formula	symmetry	method	result
InZnZr	No. 12	r2SCAN	ħω_p 3.88 eV; root-mean-square Fermi velocity 4.80 ×10⁵ m/s; product of resistivity and mean free path 16.3 ×10⁻¹⁶ Ω m²; lowest Drude plasma frequency 3.25 eV; ħω_p (max) 4.47 eV; electrical resistivity times electron mean free path (ρ·λ) for transport along the best axis 12.4 ×10⁻¹⁶ Ω m²
Al3Ga4MgSr2	No. 115	r2SCAN	ħω_p 4.11 eV; root-mean-square Fermi velocity 8.07 ×10⁵ m/s; product of resistivity and mean free path 25.1 ×10⁻¹⁶ Ω m²; lowest Drude plasma frequency 2.02 eV; ħω_p (max) 4.83 eV; electrical resistivity times electron mean free path (ρ·λ) for transport along the best axis 18.8 ×10⁻¹⁶ Ω m²
C3In3Mo2Zr4	No. 15	r2SCAN	ħω_p 2.38 eV; root-mean-square Fermi velocity 3.25 ×10⁵ m/s; product of resistivity and mean free path 30.2 ×10⁻¹⁶ Ω m²; lowest Drude plasma frequency 1.64 eV; ħω_p (max) 2.76 eV; electrical resistivity times electron mean free path (ρ·λ) for transport along the best axis 22.9 ×10⁻¹⁶ Ω m²
GaNb14W	No. 123	r2SCAN	ħω_p 5.33 eV; root-mean-square Fermi velocity 4.03 ×10⁵ m/s; product of resistivity and mean free path 7.49 ×10⁻¹⁶ Ω m²; lowest Drude plasma frequency 5.25 eV; ħω_p (max) 5.50 eV; electrical resistivity times electron mean free path (ρ·λ) for transport along the best axis 6.87 ×10⁻¹⁶ Ω m²
Al3CrHf2	No. 194	r2SCAN	ħω_p 2.98 eV; root-mean-square Fermi velocity 3.80 ×10⁵ m/s; product of resistivity and mean free path 22.7 ×10⁻¹⁶ Ω m²; lowest Drude plasma frequency 2.66 eV; ħω_p (max) 3.53 eV; electrical resistivity times electron mean free path (ρ·λ) for transport along the best axis 17.5 ×10⁻¹⁶ Ω m²
Cl6H4NRe	No. 15	r2SCAN+rVV10	ħω_p 0.94 eV; root-mean-square Fermi velocity 1.35 ×10⁵ m/s; product of resistivity and mean free path 81.1 ×10⁻¹⁶ Ω m²; lowest Drude plasma frequency 0.46 eV; ħω_p (max) 1.33 eV; electrical resistivity times electron mean free path (ρ·λ) for transport along the best axis 41.8 ×10⁻¹⁶ Ω m²
Yb	No. 225	r2SCAN	ħω_p 1.83 eV; root-mean-square Fermi velocity 2.53 ×10⁵ m/s; product of resistivity and mean free path 43.8 ×10⁻¹⁶ Ω m²
ordered Ba0.5Sr0.5In	No. 25	r2SCAN	ħω_p 3.66 eV; root-mean-square Fermi velocity 6.38 ×10⁵ m/s; product of resistivity and mean free path 24.6 ×10⁻¹⁶ Ω m²; lowest Drude plasma frequency 2.43 eV; ħω_p (max) 5.22 eV; electrical resistivity times electron mean free path (ρ·λ) for transport along the best axis 12.7 ×10⁻¹⁶ Ω m²
Ga2SrZn3	No. 12	r2SCAN	ħω_p 4.35 eV; root-mean-square Fermi velocity 6.61 ×10⁵ m/s; product of resistivity and mean free path 18.3 ×10⁻¹⁶ Ω m²; lowest Drude plasma frequency 3.61 eV; ħω_p (max) 5.39 eV; electrical resistivity times electron mean free path (ρ·λ) for transport along the best axis 12.7 ×10⁻¹⁶ Ω m²
BiScNbO6	P42nm	r2SCAN	ħω_p 2.00 eV; root-mean-square Fermi velocity 3.34 ×10⁵ m/s; product of resistivity and mean free path 41.5 ×10⁻¹⁶ Ω m²; lowest Drude plasma frequency 1.29 eV; ħω_p (max) 2.27 eV; electrical resistivity times electron mean free path (ρ·λ) for transport along the best axis 32.0 ×10⁻¹⁶ Ω m²
CrGaZn2	No. 123	r2SCAN	ħω_p 4.16 eV; root-mean-square Fermi velocity 5.86 ×10⁵ m/s; product of resistivity and mean free path 17.6 ×10⁻¹⁶ Ω m²; lowest Drude plasma frequency 4.01 eV; ħω_p (max) 4.24 eV; electrical resistivity times electron mean free path (ρ·λ) for transport along the best axis 16.7 ×10⁻¹⁶ Ω m²
Ni2PtAl3	P4/mmm	r2SCAN	ħω_p 6.63 eV; root-mean-square Fermi velocity 7.60 ×10⁵ m/s; product of resistivity and mean free path 8.72 ×10⁻¹⁶ Ω m²; lowest Drude plasma frequency 6.12 eV; ħω_p (max) 6.87 eV; electrical resistivity times electron mean free path (ρ·λ) for transport along the best axis 8.04 ×10⁻¹⁶ Ω m²